γ-nickel, tin at a substitutional site (Sn_Ni), 1 out of 27; r2SCAN meta-GGA (remark: doubtful); total magnetic moment per cell 17.91 μ_B
Au8 Cu2 Mn1, slab model of the (110) surface, ≈8-Å-thick layer with the outermost Au substituted by Ag, indices in the ordered crystal's lattice basis; HSE06 hybrid DFT; calculated band-gap energy 0.0 eV
Al1 Ca1 Cu2 [P6_3/mmc, hexagonal], (10-10)-oriented surface, 7.3 Å thin film; HSE06 hybrid DFT; vacuum work function 3.1 eV
MoNi8 [I4/mmm], neutral Mo-on-Ni antisite (next to 2 Mo and 10 Ni), 27-atom cell; DFT (PBEsol); near-Fermi-level density of states (DOS, window half-width ≈ 0.4 eV) 1.169 states/eV per atom
ordered Pd4Te0.5S0.5 [P-4, tetragonal]; r2SCAN meta-GGA; polycrystalline shear wave velocity 1.882 km s⁻¹; θD^el 251.0 K
La1 Ni4 Sc1 [F-43m, cubic], neutral nickel vacancy (V_Ni), cell size N_atoms = 24; r2SCAN meta-GGA; average outward displacement of the defect's nearest neighbors 0.061 angstrom; maximum displacement of a host atom from its unrelaxed position 0.257 angstrom
Co1 F4 Rb2 [I4/mmm, tetragonal], (001)-oriented surface, 20.5 Å thin film; r2SCAN meta-GGA; vacuum work function 2.3 eV
Ac2 S2 Te1 [P-3m1, trigonal], (11-20)-oriented surface, 9.7 Å thin film; HSE06 hybrid DFT; calculated band-gap energy 2.7 eV
VCo3 [Pm-3m], Au substituting for Co, 1 in 24; HSE06 hybrid DFT; near-Fermi-level density of states (DOS, window half-width ≈ 0.4 eV) 0.425 states/eV per atom
Pd2 Sc1 Ti1 [P4/mmm, tetragonal], neutral palladium vacancy (V_Pd), cell size N_atoms = 32; HISS; near-Fermi-level density of states (DOS, window half-width ≈ 0.4 eV) 0.610 states/eV per atom
CsK2OsO4 [I-4m2], Co substituting for Os, 1 in 4; DFT (PBEsol); near-Fermi-level density of states (DOS, window half-width ≈ 0.4 eV) 0.557 states/eV per atom; near-EF spin polarization 5.09 %; total magnetic moment per cell 4.597 μ_B; largest atomic spin magnetic moment 1.876 μ_B
ordered GaP0.625Sb0.375 [Pm, monoclinic], neutral phosphorus on the gallium site (P_Ga) (site 7 of 8), relative to the pure elements, supercell of 32 atoms; SevenNet-l3i5 (machine-learned potential); formation energy 1.0 eV
BaMnPtO6 [P312], (11-20) surface, 10.2 Å film; BLYP; total magnetic moment per atom 0.1 μ_B/atom
Al1 Ba1 F1 Ge1 [P4/nmm, tetragonal], (101)-oriented surface, 11.6 Å thin film; HSE06 hybrid DFT; conduction band minimum below the vacuum level 2.0 eV
Au1 Ir1 Rh1 Zn3 Zr3 [P3, trigonal], neutral zinc vacancy (V_Zn), cell size N_atoms = 27; r2SCAN+SOC; near-Fermi-level density of states (DOS, window half-width ≈ 0.4 eV) 0.576 states/eV per atom
Ag1 Al3 Y2 Zn4 [C222, orthorhombic], substitutional magnesium on the zinc site (Mg_Zn) (site 2 of 3), 1 out of 12; r2SCAN+rVV10 (remark: doubtful); near-Fermi-level density of states (DOS, window half-width ≈ 0.4 eV) 0.357 states/eV per atom
Al3 Nb1 Ru6 Ti2 [P-3m1, trigonal], substitutional manganese on the niobium site (Mn_Nb), 1 out of 4; r2SCAN meta-GGA (remark: doubtful); total magnetic moment per cell 2.289 μ_B
Ca6 Ga1 Zn1 [I4/mmm, tetragonal], (100)-oriented surface, 13.1 Å thin film; DFT (PBEsol); E_surf 0.6 J m-2
Ba1 Ca2 Sn2 Sr1 [Pmn2_1, orthorhombic]; HSE06 hybrid DFT; heat of formation -0.8 eV per atom
ordered Hg0.5Mg0.5Te [R3m, rhombohedral], (11-20)-oriented surface, 6.9 Å thin film; WC; calculated minimum vertical band gap 1.556 eV
Co5 Fe1 Zr6 [Cmmm, orthorhombic], (010)-oriented surface, 6.7 Å thin film; DFT (PBEsol); near-Fermi-level density of states (DOS, window half-width ≈ 0.2 eV) 0.738 states/eV per atom; near-EF spin polarization 3.93 %; largest atomic spin magnetic moment 0.454 μ_B
ordered In0.5Al0.5O [R-3m, rhombohedral], substitutional titanium on the aluminum site (Ti_Al), 1 out of 7; DFT (PBEsol); calculated energy of the lowest unoccupied state relative to the highest occupied state 0.000 eV
Al3 Hf3 Ni1 Pt2 [P-62m, hexagonal], (10-10)-oriented surface, 12.2 Å thin film; r2SCAN meta-GGA; average nearest-neighbor distance 2.594 angstrom; film thickness (nucleus to nucleus) 10.67 angstrom; separation of the closest pair of atoms 2.440 angstrom
YAgHfS4 [Imma], neutral Ag-on-Y antisite, 28-atom cell; DSH; calculated largest spacing between adjacent energy levels near the Fermi level 0.948 eV; calculated energy of the lowest unoccupied state relative to the highest occupied state 0.638 eV